Computed values

When SrIr3Si7 [R-3c] is calculated with r2SCAN, the volume is 15.6 Å³ per atom.
When BiPaS3 [P2_1/m] is calculated with r2SCAN+rVV10, the volume is 24.6 Å³ per atom.
When NaCe3GeS7 [P6_3] is calculated with r2SCAN, the volume is 22.7 Å³ per atom.
When Hf2FeSi2 [P4/mbm] is calculated with r2SCAN, the volume is 15.8 Å³ per atom.